compound; symmetry; system; method; solution energy of Ge [eV]; ΔH_sol(Ge) at saturation [eV]; Ge-induced volume change per dopant atom [Å³]
N₂ScZr; P4/mmm, No. 123; isolated Ge impurity; r²SCAN; 2.42; 2.89; 15.4
NW₂; P6₃/mmc, No. 194; isolated Ge impurity; r²SCAN; 1.69; 1.69; 0.7
HfN₅Ti₅; C2/m, No. 12; isolated Ge impurity; r²SCAN; 3.24; 4.58; 13.4
BHf₃N₂; Immm, No. 71; isolated Ge impurity; r²SCAN; 1.80; 3.35; 11.2
W7Mo; Im-3m; dilute Ge solute; PBEsol; 0.68; 1.42; -1.3
HfMo₆Ta₅; Immm, No. 71; isolated Ge impurity; r²SCAN; -0.75; 1.40; 0.1
N₅Ti₈; P-4m2, No. 115; isolated Ge impurity; r²SCAN; 2.33; 3.89; 18.4